Relaxed structures from a DFT study of Zn on Al's site in LaAlO3 (R-3c)

They can include metastable forms and reference structures, such as a clean host or a free molecule. Learned potentials proposed many of the starting structures, and made any amorphous part.

A periodic cell (Al31La32O96Zn, charge +1, net moment 2 μB), relaxed in DD-r2SCAN (22.6% exact exchange):
160
Lattice="0 0 -13.0462 0 -12.3347 4.3487 -10.6821 6.1673 4.3487" pbc="T T T"
O -1.396 -0.633 -11.936
Al -0.003 -6.165 -10.866
La -2.668 -4.621 -9.782
O -0.153 -4.643 -9.751
O -1.279 -2.205 -9.786
O -2.824 -0.009 -9.776
La -0.072 -0.003 -9.809
La -8.013 4.627 -9.783
Al 0 -3.081 -8.697
Al -8.013 1.545 -8.694
Al -2.687 1.54 -8.697
O -1.412 -8.592 -7.615
O -4.071 -8.339 -7.598
La -5.339 -6.165 -7.6
O -2.511 -6.146 -7.638
O -4.064 -3.955 -7.613
O -6.735 -3.726 -7.587
O -1.391 -3.7 -7.579
La -2.704 -1.555 -7.615
La -8.003 -1.535 -7.601
O -5.205 -1.526 -7.631
O -1.45 0.626 -7.594
O -6.754 0.664 -7.601
O -9.418 0.917 -7.584
O -4.096 0.913 -7.605
O -7.85 3.108 -7.642
O -9.409 5.295 -7.595
Al -0.036 -9.237 -6.541
Al -8.012 -4.626 -6.516
Al -2.669 -4.623 -6.524
Al -0.067 -0.085 -6.498
Al -5.351 0.003 -6.526
Al -8.018 4.596 -6.53
O -3.944 -5.552 -5.48
O -6.616 -0.898 -5.454
O -9.286 3.688 -5.473
O -1.285 -10.15 -5.446
O -3.946 -9.908 -5.443
O -5.5 -7.726 -5.394
La -2.69 -7.702 -5.446
O -0.162 -7.712 -5.428
O -6.622 -5.295 -5.43
O -1.272 -5.283 -5.435
O -8.16 -3.099 -5.414
La -5.343 -3.085 -5.435
O -2.829 -3.104 -5.406
O -1.281 -0.928 -5.439
O -9.282 -0.666 -5.438
O -3.941 -0.656 -5.447
La -8.012 1.528 -5.435
O -5.481 1.536 -5.419
La -2.712 1.542 -5.448
Al 0 -6.156 -4.354
Al -10.68 -6.161 -4.345
Al -5.34 -6.157 -4.345
Al -8.011 -1.54 -4.348
Al -2.676 -1.545 -4.343
La -5.34 -9.248 -3.266
O -2.541 -9.238 -3.276
La -0.049 -9.161 -3.283
O -4.074 -7.038 -3.253
O -10.541 -4.608 -3.273
La -8.008 -4.604 -3.255
O -5.148 -4.589 -3.334
La -2.663 -4.622 -3.265
O -6.737 -2.408 -3.269
La -10.68 0.008 -3.264
O -7.874 0.016 -3.282
La -5.343 0.002 -3.262
O -2.521 0.01 -3.283
O -4.062 2.204 -3.269
O -10.51 4.668 -3.311
O -6.751 -6.76 -3.192
O -1.397 -6.811 -3.248
O -1.398 -2.422 -3.248
O -9.415 -2.184 -3.24
O -4.069 -2.154 -3.245
O -9.407 2.219 -3.25
O -6.734 2.441 -3.24
La -7.998 4.576 -3.24
Al -2.678 -7.703 -2.172
Al -5.313 -3.078 -2.198
Al -8.01 1.534 -2.169
Al -2.666 1.534 -2.188
O -6.516 -4.021 -1.19
O -0.108 -10.818 -1.125
O -3.944 -8.609 -1.101
O -6.622 -8.36 -1.076
O -1.266 -8.375 -1.097
La -5.321 -6.162 -1.09
O -2.809 -6.182 -1.065
La -0.003 -6.15 -1.08
O -1.252 -3.992 -1.089
O -9.32 -3.708 -1.077
O -3.899 -3.734 -1.11
O -5.485 -1.556 -1.062
La -7.996 -1.532 -1.088
La -2.669 -1.54 -1.091
O -0.14 -1.548 -1.064
O -9.286 0.637 -1.106
O -3.94 0.644 -1.106
O -6.612 0.867 -1.092
La -10.676 3.061 -1.07
O -8.144 3.057 -1.055
La -5.334 3.072 -1.082
O -8.298 -6.235 -0.979
Al -5.34 -9.247 0.002
Zn -7.997 -4.603 0.004
Al -2.666 -4.622 -0.001
Al -5.34 0.002 -0.001
Al -8.012 4.62 0.009
O -1.378 -9.926 1.046
O -5.189 -7.699 1.079
La -2.663 -7.713 1.084
O -6.782 -5.567 1.149
O -1.409 -5.505 1.099
O -4.091 -5.259 1.09
La -5.323 -3.073 1.073
O -2.528 -3.07 1.071
La -0.006 -3.085 1.088
O -7.793 -3.005 1.066
O -9.41 -0.869 1.087
O -4.069 -0.877 1.084
O -6.737 -0.613 1.122
La -2.686 1.545 1.077
O -10.537 1.558 1.068
La -8.007 1.551 1.093
O -5.193 1.564 1.059
O -6.741 3.753 1.103
O -9.404 3.982 1.12
La -10.674 6.149 1.117
O -9.548 -5.118 1.353
Al -5.314 -6.183 2.199
Al -8.014 -1.513 2.197
Al -2.681 -1.543 2.171
Al -10.678 3.082 2.184
Al -5.346 3.085 2.178
O -1.262 -7.079 3.244
O -9.284 -2.447 3.236
O -3.949 -2.442 3.242
O -6.612 2.168 3.242
O -1.268 -11.45 3.256
O -2.8 -9.259 3.254
O -6.599 -7.081 3.262
O -9.298 -6.866 3.271
O -3.924 -6.826 3.256
La -7.984 -4.624 3.3
O -5.479 -4.643 3.282
O -6.62 -2.202 3.272
O -8.169 -0.01 3.294
La -5.344 0.003 3.261
O -9.28 2.422 3.265
Al -2.664 -7.704 4.341
Al -10.663 -3.051 4.349
Al -5.341 -3.082 4.348
O -7.873 -6.151 5.418
O -9.411 -3.963 5.428
O -10.539 -1.524 5.417
O -9.288 -5.527 7.594
La -10.68 -3.084 7.608

A periodic cell (Al31La32O96Zn, net moment 1 μB), relaxed in DD-r2SCAN (22.6% exact exchange):
160
Lattice="0 0 -13.0462 0 -12.3347 4.3487 -10.6821 6.1673 4.3487" pbc="T T T"
Al -2.666 -1.547 -10.865
O -1.251 -7.074 -9.781
La -2.667 -4.635 -9.751
O -0.129 -4.622 -9.804
O -1.217 -2.154 -9.833
La -5.337 -0.003 -9.784
O -2.804 0.005 -9.793
O -6.592 2.181 -9.768
O -3.9 -2.449 -9.729
Al -2.67 1.534 -8.695
O -1.393 -3.658 -7.707
O -1.41 -8.663 -7.618
O -2.526 -6.281 -7.618
La -0.015 -6.159 -7.594
O -4.239 -4.04 -7.577
La -2.669 -1.553 -7.594
O -5.211 -1.548 -7.585
O -6.757 0.643 -7.604
O -1.424 0.637 -7.598
O -4.094 0.894 -7.631
O -7.865 3.074 -7.597
La -5.355 3.058 -7.625
O -9.441 5.245 -7.593
Zn -2.652 -4.622 -6.522
Al -5.343 0.011 -6.521
Al -8.017 4.624 -6.518
La -2.609 -7.769 -5.473
O -0.116 -7.718 -5.45
O -6.547 -5.242 -5.48
O -5.487 1.572 -5.464
O -1.251 -10.14 -5.414
O -3.924 -9.892 -5.441
O -5.519 -7.711 -5.445
O -9.234 -5.519 -5.397
O -1.126 -5.263 -5.403
La -10.675 -3.083 -5.438
O -8.138 -3.076 -5.44
La -0.008 -3.093 -5.443
La -5.345 -3.041 -5.432
O -2.869 -3.011 -5.371
O -6.595 -0.877 -5.41
O -1.252 -0.887 -5.417
O -9.264 -0.642 -5.446
O -3.933 -0.597 -5.425
La -8.016 1.537 -5.432
O -9.246 3.725 -5.411
O -3.861 -5.673 -5.202
Al -10.666 3.099 -4.366
Al -10.675 -6.17 -4.346
Al -5.437 -6.174 -4.33
Al -8.018 -1.536 -4.343
Al -2.678 -1.516 -4.325
O -2.535 -9.254 -3.255
O -4.077 -7.029 -3.317
O -6.781 -6.813 -3.276
O -1.41 -6.83 -3.276
La -8.022 -4.605 -3.25
O -9.431 -2.2 -3.284
O -7.881 -0.004 -3.25
La -5.348 0.01 -3.255
La 0 -0.006 -3.262
O -4.083 2.188 -3.281
O -6.761 2.432 -3.288
O -10.524 4.639 -3.262
La -8.015 4.622 -3.261
O -10.532 -4.65 -3.239
O -5.231 -4.624 -3.245
La -2.64 -4.601 -3.249
O -6.765 -2.431 -3.241
O -1.411 -2.436 -3.237
O -4.1 -2.156 -3.239
O -2.522 0.004 -3.246
O -9.435 2.173 -3.242
Al -2.636 -7.706 -2.177
Al -10.669 -3.098 -2.18
Al -5.343 -3.076 -2.167
Al -8.008 1.54 -2.171
Al -10.681 6.168 -2.173
La -2.669 -10.784 -1.09
O -0.137 -10.784 -1.097
O -3.945 -8.559 -1.124
O -1.252 -8.35 -1.091
O -6.595 -8.328 -1.096
La -10.68 -6.166 -1.086
O -8.154 -6.156 -1.1
O -2.804 -6.155 -1.112
La -5.346 -6.148 -1.066
O -6.592 -3.969 -1.057
O -1.25 -3.963 -1.054
O -9.256 -3.725 -1.096
O -3.921 -3.724 -1.094
La -8.004 -1.542 -1.082
O -5.481 -1.537 -1.077
La -2.669 -1.543 -1.08
O -0.123 -1.527 -1.099
O -3.913 0.649 -1.068
O -6.57 0.912 -1.107
O -8.147 3.094 -1.105
La -5.343 3.078 -1.094
O -9.208 0.636 -1.034
Al -0.002 -9.254 0.007
Al -5.35 -9.24 -0.015
Al -8.012 -4.627 0.003
Al -2.671 -4.625 0.007
Al -10.652 -0.008 0.021
Al -5.343 -0.004 0.004
Al -8.018 4.619 -0.003
O -1.435 -0.649 1.047
O -1.427 -9.893 1.064
O -5.203 -7.72 1.092
La -2.671 -7.705 1.088
O -6.76 -5.544 1.082
O -1.424 -5.533 1.096
O -9.431 -5.268 1.073
O -4.094 -5.287 1.059
La -10.673 -3.091 1.092
O -7.873 -3.097 1.106
La -5.339 -3.086 1.094
O -2.547 -3.097 1.109
La -0.008 -3.088 1.092
O -9.432 -0.923 1.11
O -4.097 -0.912 1.113
O -6.771 -0.647 1.064
O -10.527 1.524 1.141
La -8.008 1.539 1.087
O -5.208 1.521 1.103
La -2.676 1.521 1.08
O -6.763 3.71 1.085
O -9.428 3.967 1.069
Al -2.664 -10.79 2.168
Al -5.343 -6.169 2.167
Al -0.001 -6.17 2.176
Al -8.009 -1.544 2.178
Al -10.674 3.086 2.184
Al -5.347 3.076 2.172
O -1.235 -11.42 3.25
O -2.816 -9.25 3.237
O -3.929 -6.812 3.245
O -5.495 -4.616 3.228
O -6.576 -2.163 3.241
O -6.591 -7.057 3.283
O -9.263 -6.801 3.257
La -8.019 -4.627 3.263
O -9.254 -2.44 3.293
La -10.675 0.004 3.27
O -8.152 0.006 3.255
O -9.259 2.453 3.268
La -8.033 4.611 3.253
Al -2.671 -7.743 4.333
Al -5.372 -3.088 4.352
Al -8.013 1.54 4.351
O -4.1 -8.394 5.408
O -7.878 -6.182 5.45
La -5.355 -6.201 5.403
O -6.833 -3.711 5.378
O -10.544 -1.548 5.442
La -8.021 -1.536 5.437
O -9.43 0.888 5.417
O -9.459 -4.002 5.464
Al -8.012 -4.621 6.518

A periodic cell (Al31La32O96Zn, charge -1), relaxed in DD-r2SCAN (22.6% exact exchange):
160
Lattice="0 0 -13.0462 0 -12.3347 4.3487 -10.6821 6.1673 4.3487" pbc="T T T"
O -0.148 -4.63 -9.795
O -3.925 -2.435 -9.789
O -1.232 -2.156 -9.823
La -5.335 0.002 -9.782
O -2.822 0.005 -9.79
La -2.671 -4.625 -9.744
Al -2.671 1.542 -8.697
O -2.474 -6.264 -7.669
O -4.187 -3.982 -7.674
O -1.355 -3.638 -7.675
O -1.404 -8.661 -7.631
La -5.322 -6.156 -7.596
La -0.021 -6.157 -7.596
La -2.671 -1.565 -7.596
La -8.015 -1.537 -7.608
O -5.193 -1.532 -7.605
O -6.757 0.636 -7.612
O -1.415 0.636 -7.61
O -4.087 0.906 -7.615
O -7.847 3.082 -7.607
La -5.341 3.078 -7.609
O -9.431 5.249 -7.611
Zn -2.671 -4.625 -6.523
Al -5.344 0.006 -6.52
Al -8.012 4.626 -6.523
La -0.002 -12.329 -5.436
O -1.255 -10.157 -5.43
O -3.928 -9.887 -5.435
O -5.53 -7.737 -5.419
La -2.672 -7.686 -5.449
O -0.149 -7.719 -5.44
O -3.988 -5.612 -5.37
O -9.272 -5.53 -5.432
O -6.612 -5.259 -5.436
O -1.155 -5.269 -5.372
La -10.678 -3.085 -5.437
O -8.171 -3.082 -5.436
La -5.322 -3.094 -5.449
La -0.02 -3.095 -5.449
O -2.869 -2.987 -5.377
O -6.6 -0.903 -5.434
O -1.251 -0.891 -5.435
O -9.269 -0.64 -5.437
O -3.938 -0.59 -5.414
La -8.014 1.535 -5.434
O -5.51 1.556 -5.446
O -9.254 3.713 -5.439
Al -10.66 3.102 -4.368
Al -5.364 -6.185 -4.329
Al -8.012 -1.542 -4.348
Al -2.675 -1.513 -4.329
Al -5.341 3.084 -4.348
O -2.521 -9.256 -3.255
La -0.008 -9.253 -3.263
O -6.771 -6.796 -3.258
O -1.417 -6.816 -3.256
O -10.514 -4.64 -3.25
La -8.01 -4.619 -3.263
O -5.195 -4.621 -3.25
La -2.671 -4.626 -3.302
O -6.755 -2.444 -3.259
O -1.404 -2.447 -3.255
O -9.424 -2.181 -3.263
O -7.854 -0.001 -3.261
La -5.347 0.002 -3.26
O -2.5 0.006 -3.252
O -9.412 2.176 -3.26
O -4.089 2.167 -3.262
O -6.753 2.446 -3.265
O -10.495 4.654 -3.278
O -4.11 -7.095 -3.222
O -4.089 -2.149 -3.224
Al -2.674 -7.711 -2.17
Al -10.681 -3.089 -2.176
Al -5.342 -3.08 -2.17
Al -8.006 1.541 -2.172
Al -2.671 1.542 -2.174
La -2.668 -10.788 -1.088
O -0.155 -10.788 -1.089
O -3.919 -8.619 -1.068
O -6.593 -8.333 -1.086
O -1.255 -8.347 -1.088
O -8.178 -6.166 -1.09
La -5.335 -6.163 -1.086
O -2.819 -6.167 -1.086
La -0.007 -6.164 -1.085
O -6.603 -3.987 -1.086
O -1.26 -3.98 -1.08
O -9.267 -3.72 -1.084
O -3.933 -3.723 -1.082
La -8.01 -1.546 -1.088
O -5.507 -1.544 -1.074
La -2.67 -1.549 -1.086
O -0.154 -1.535 -1.092
O -9.226 0.625 -1.065
O -3.922 0.629 -1.084
O -6.582 0.913 -1.094
O -8.166 3.087 -1.09
Al -0.001 -9.25 0
Al -8.012 -4.625 0
Al -2.671 -4.625 0.001
Al -10.656 -0.01 0.02
Al -5.342 0 0.001
Al -0.001 0 0
Al -8.012 4.626 0.001
O -1.42 -9.879 1.085
La -8.007 -7.709 1.089
O -5.189 -7.715 1.093
La -2.672 -7.702 1.087
O -6.756 -5.544 1.071
O -1.409 -5.528 1.083
O -4.083 -5.271 1.082
O -9.422 -5.246 1.093
O -7.846 -3.085 1.091
La -5.335 -3.087 1.086
O -2.524 -3.084 1.087
La -0.007 -3.088 1.087
O -9.427 -0.925 1.092
O -4.087 -0.904 1.089
O -6.761 -0.63 1.085
O -1.424 -0.632 1.069
O -10.498 1.528 1.131
La -8.008 1.545 1.089
O -5.188 1.537 1.09
La -2.674 1.537 1.089
O -6.756 3.714 1.084
O -9.421 3.985 1.088
La -10.678 6.162 1.086
Al -10.679 -6.163 2.173
Al -5.345 -6.166 2.171
Al 0 -6.171 2.171
Al -8.012 -1.542 2.175
Al -2.668 -1.539 2.171
Al -10.679 3.083 2.179
Al -5.346 3.079 2.177
O -1.253 -7.102 3.225
O -5.526 -4.611 3.219
O -1.253 -11.417 3.263
O -2.842 -9.257 3.253
La -5.347 -9.246 3.264
O -6.603 -7.068 3.262
O -9.268 -6.798 3.266
O -3.938 -6.804 3.256
La -8.016 -4.629 3.261
O -9.263 -2.454 3.264
O -6.598 -2.158 3.257
O -8.179 0.002 3.259
O -6.602 2.163 3.257
O -9.268 2.461 3.279
La -8.018 4.626 3.26
Al -2.667 -7.738 4.33
Al -5.368 -3.073 4.33
Al -8.013 1.542 4.35
O -4.092 -8.36 5.436
O -7.859 -6.171 5.44
O -9.443 -3.997 5.443
O -6.799 -3.709 5.414
O -10.518 -1.539 5.423
O -9.421 0.904 5.436
Al -8.018 -4.624 6.522

A periodic cell (Al31La32O96Zn, charge -1), relaxed in r2SCAN:
160
Lattice="0 0 -13.1111 0 -12.3986 4.3704 -10.7375 6.1993 4.3704" pbc="T T T"
O -1.231 -2.154 -9.873
O -0.16 -4.652 -9.847
La -2.685 -4.648 -9.79
O -3.938 -2.454 -9.832
La -5.361 0.003 -9.831
O -2.845 0.009 -9.845
Al -2.685 1.55 -8.74
O -1.416 -8.721 -7.673
O -2.471 -6.301 -7.7
O -4.218 -4.02 -7.714
O -1.37 -3.647 -7.717
O -6.797 0.626 -7.653
O -4.114 0.915 -7.656
O -9.487 5.262 -7.651
La -5.351 -6.189 -7.633
La -0.02 -6.189 -7.634
La -2.684 -1.573 -7.633
O -5.209 -1.546 -7.635
O -1.427 0.627 -7.65
O -7.875 3.095 -7.639
La -5.368 3.093 -7.647
Zn -2.685 -4.649 -6.555
Al -5.371 0.006 -6.553
Al -8.054 4.65 -6.555
La -0.002 -12.392 -5.463
O -1.256 -10.214 -5.454
O -3.943 -9.926 -5.46
O -0.161 -7.753 -5.475
La -2.686 -7.726 -5.477
O -9.313 -5.564 -5.454
O -6.638 -5.274 -5.463
La -10.732 -3.1 -5.464
O -8.222 -3.095 -5.467
La -5.35 -3.11 -5.477
La -0.019 -3.11 -5.477
O -6.629 -0.912 -5.458
O -1.252 -0.903 -5.46
O -9.312 -0.631 -5.463
La -8.056 1.543 -5.461
O -5.55 1.569 -5.48
O -9.294 3.724 -5.462
O -5.569 -7.775 -5.449
O -4 -5.652 -5.393
O -1.152 -5.279 -5.396
O -2.899 -2.997 -5.41
O -3.954 -0.578 -5.437
Al -8.054 -1.55 -4.37
Al -2.689 -1.52 -4.35
Al -10.715 3.118 -4.39
Al -5.369 3.1 -4.369
Al -5.393 -6.218 -4.349
O -2.525 -9.308 -3.266
La -0.009 -9.302 -3.279
O -6.813 -6.824 -3.278
O -1.432 -6.845 -3.278
O -10.558 -4.669 -3.26
La -2.685 -4.65 -3.32
La -8.052 -4.642 -3.279
O -5.21 -4.647 -3.263
O -6.795 -2.468 -3.277
O -1.417 -2.474 -3.276
O -9.479 -2.187 -3.282
O -7.885 -0.004 -3.272
La -5.375 0.001 -3.276
O -2.501 0.002 -3.263
O -9.469 2.174 -3.276
O -4.117 2.163 -3.28
O -6.795 2.465 -3.285
O -10.538 4.675 -3.29
O -4.14 -7.144 -3.237
O -4.115 -2.153 -3.241
Al -2.688 -7.751 -2.181
Al -10.736 -3.105 -2.187
Al -5.37 -3.096 -2.181
Al -8.048 1.549 -2.182
Al -2.685 1.55 -2.185
La -2.682 -10.842 -1.093
O -0.166 -10.841 -1.098
O -3.932 -8.669 -1.068
O -6.62 -8.361 -1.089
O -1.255 -8.377 -1.093
O -8.232 -6.194 -1.1
La -5.362 -6.194 -1.091
O -2.842 -6.195 -1.097
La -0.008 -6.195 -1.091
O -6.632 -4.015 -1.09
O -1.261 -4.005 -1.082
O -9.31 -3.725 -1.087
O -3.949 -3.731 -1.085
La -8.051 -1.554 -1.093
La -2.684 -1.558 -1.091
O -5.546 -1.55 -1.082
O -0.165 -1.539 -1.104
O -9.266 0.622 -1.065
O -3.935 0.624 -1.086
O -6.608 0.931 -1.099
O -8.217 3.107 -1.101
Al -0.001 -9.298 0
Al -8.053 -4.649 0
Al -2.685 -4.649 0.001
Al -10.71 -0.011 0.021
Al -5.369 -0.001 0.001
Al -0.001 0 0
Al -8.054 4.65 0
O -1.435 -9.923 1.087
O -5.205 -7.76 1.105
La -8.048 -7.75 1.094
La -2.686 -7.741 1.092
O -6.797 -5.587 1.072
O -1.421 -5.568 1.086
O -9.476 -5.266 1.097
O -4.109 -5.294 1.083
O -7.874 -3.105 1.101
La -5.362 -3.104 1.092
O -2.528 -3.104 1.098
La -0.008 -3.105 1.092
O -9.482 -0.945 1.096
O -4.115 -0.922 1.094
O -6.804 -0.626 1.088
O -1.438 -0.63 1.069
O -10.541 1.53 1.144
O -5.204 1.542 1.099
La -2.688 1.543 1.094
La -8.05 1.553 1.095
O -6.796 3.722 1.087
O -9.476 4.01 1.09
La -10.733 6.193 1.092
Al -10.734 -6.194 2.184
Al -5.373 -6.198 2.182
Al 0 -6.203 2.182
Al -8.054 -1.55 2.186
Al -2.682 -1.548 2.182
Al -10.735 3.098 2.19
Al -5.373 3.095 2.188
O -1.255 -7.146 3.242
O -5.566 -4.629 3.227
O -1.253 -11.462 3.281
La -5.375 -9.293 3.28
O -2.869 -9.301 3.264
O -6.632 -7.109 3.281
O -9.311 -6.821 3.284
O -3.953 -6.824 3.277
La -8.058 -4.653 3.277
O -9.304 -2.474 3.284
O -6.625 -2.154 3.276
O -8.234 0.005 3.27
O -6.631 2.167 3.275
O -9.311 2.487 3.299
La -8.06 4.65 3.277
Al -2.681 -7.779 4.351
Al -5.397 -3.089 4.351
Al -8.054 1.55 4.371
O -6.842 -3.721 5.436
O -4.118 -8.396 5.461
O -7.89 -6.206 5.472
O -9.499 -4.03 5.47
O -10.561 -1.55 5.454
La -8.057 -1.545 5.465
O -9.476 0.915 5.461
Al -8.06 -4.648 6.554

A periodic cell (Al31La32O96Zn, charge +1, net moment 2 μB), relaxed in HSEsol:
160
Lattice="0 0 -12.9794 0 -12.2856 4.3265 -10.6397 6.1428 4.3265" pbc="T T T"
O -1.403 -0.614 -11.878
Al -0.003 -6.141 -10.81
La -0.071 -0.005 -9.756
La -2.657 -4.603 -9.731
O -0.172 -4.625 -9.702
O -1.262 -2.179 -9.738
O -2.828 -0.008 -9.726
Al -0.001 -3.07 -8.653
Al -2.675 1.534 -8.652
Al -7.981 1.539 -8.65
O -1.423 -8.581 -7.574
O -4.07 -8.289 -7.565
La -5.32 -6.139 -7.562
O -2.482 -6.124 -7.595
O -4.061 -3.96 -7.573
O -6.721 -3.694 -7.551
La -7.971 -1.531 -7.561
O -5.166 -1.522 -7.589
La -2.692 -1.549 -7.574
O -6.74 0.64 -7.559
O -1.452 0.608 -7.551
O -4.09 0.925 -7.571
O -7.799 3.093 -7.6
O -9.385 5.251 -7.557
O -1.399 -3.669 -7.544
O -9.393 0.931 -7.549
Al -0.038 -9.2 -6.507
Al -7.981 -4.607 -6.483
Al -2.659 -4.605 -6.49
Al -0.058 -0.077 -6.468
Al -5.328 0.002 -6.492
Al -7.985 4.579 -6.495
O -1.265 -10.126 -5.412
O -3.916 -9.85 -5.418
La -7.981 -7.676 -5.406
O -5.495 -7.695 -5.369
La -2.68 -7.672 -5.418
O -0.183 -7.678 -5.403
O -3.917 -5.545 -5.447
O -6.583 -5.255 -5.405
O -1.255 -5.24 -5.408
O -8.145 -3.085 -5.387
La -5.323 -3.075 -5.407
O -2.837 -3.089 -5.381
O -6.575 -0.913 -5.42
O -1.259 -0.942 -5.407
O -9.231 -0.644 -5.412
O -3.91 -0.633 -5.422
La -7.979 1.521 -5.408
O -5.477 1.53 -5.394
La -2.699 1.536 -5.42
O -9.236 3.654 -5.442
Al -10.638 -6.137 -4.322
Al -5.32 -6.133 -4.323
Al -0.001 -6.131 -4.331
Al -7.979 -1.534 -4.325
Al -2.665 -1.538 -4.321
O -2.514 -9.202 -3.257
La -0.049 -9.125 -3.266
O -10.479 -4.592 -3.252
O -5.113 -4.572 -3.312
O -7.825 0.014 -3.263
O -2.489 0.008 -3.263
O -4.06 2.172 -3.251
O -10.451 4.648 -3.294
La -5.318 -9.211 -3.25
O -4.071 -7.029 -3.235
O -1.403 -6.768 -3.235
O -6.735 -6.72 -3.183
La -7.977 -4.587 -3.234
La -2.652 -4.604 -3.248
O -6.726 -2.421 -3.244
O -1.408 -2.434 -3.23
O -9.393 -2.158 -3.229
O -4.068 -2.128 -3.233
La -10.637 0.009 -3.246
La -5.323 0.003 -3.245
O -9.383 2.19 -3.231
O -6.719 2.445 -3.228
La -7.969 4.559 -3.228
Al -2.667 -7.672 -2.161
Al -5.293 -3.066 -2.184
Al -7.979 1.529 -2.158
Al -2.656 1.528 -2.176
O -6.48 -4.028 -1.17
O -0.134 -10.771 -1.111
O -3.915 -8.592 -1.092
O -6.582 -8.307 -1.071
O -1.248 -8.32 -1.092
O -2.815 -6.155 -1.062
La -5.3 -6.141 -1.084
La -0.004 -6.127 -1.073
O -1.235 -3.992 -1.079
O -9.264 -3.661 -1.078
O -3.872 -3.7 -1.107
La -7.964 -1.524 -1.08
O -5.482 -1.55 -1.056
La -2.658 -1.533 -1.086
O -0.159 -1.54 -1.062
O -9.236 0.619 -1.096
O -3.912 0.624 -1.097
O -6.573 0.884 -1.088
O -8.131 3.049 -1.053
La -10.634 3.051 -1.065
La -5.314 3.059 -1.078
O -8.284 -6.21 -0.991
Al -5.319 -9.212 0.002
Zn -7.972 -4.591 0.008
Al -2.655 -4.604 -0.001
Al -5.318 0.002 -0.001
Al -7.98 4.603 0.007
O -1.388 -9.869 1.039
O -5.148 -7.672 1.077
La -2.652 -7.682 1.079
O -6.768 -5.575 1.146
O -1.417 -5.504 1.096
O -4.086 -5.222 1.079
La -5.298 -3.062 1.067
O -2.5 -3.059 1.068
La -0.006 -3.072 1.083
O -7.735 -2.993 1.064
O -9.385 -0.884 1.082
O -4.065 -0.891 1.082
O -6.724 -0.594 1.114
La -7.977 1.547 1.088
La -2.675 1.538 1.072
O -10.477 1.551 1.066
O -5.154 1.556 1.056
O -6.729 3.718 1.1
O -9.382 3.985 1.107
La -10.631 6.127 1.109
O -9.509 -5.076 1.324
Al -5.292 -6.158 2.187
Al -7.983 -1.505 2.186
Al -2.669 -1.537 2.16
Al -10.637 3.07 2.172
Al -5.325 3.073 2.166
O -1.25 -11.384 3.239
O -2.81 -9.22 3.234
O -1.243 -7.069 3.233
O -9.244 -6.811 3.247
O -3.894 -6.776 3.238
O -9.235 -2.456 3.222
O -3.921 -2.448 3.23
La -5.322 0.002 3.245
O -6.572 2.142 3.229
O -9.229 2.435 3.246
O -6.558 -7.071 3.25
La -7.958 -4.607 3.275
O -5.477 -4.622 3.262
O -6.581 -2.171 3.254
O -8.158 -0.008 3.276
Al -2.654 -7.673 4.32
Al -5.321 -3.071 4.326
Al -10.622 -3.041 4.326
O -7.823 -6.127 5.391
O -9.387 -3.967 5.404
O -10.477 -1.519 5.391
O -9.239 -5.522 7.56
La -10.636 -3.072 7.571
